CH3CH2C* on Pt(111) / rev-vdW-DF2 / d(C_ads–Pt_surf), shortest 2.01 Å / max. C-C bond length (adsorbate) 1.54 Å / adsorbate C–H bond length 1.10 Å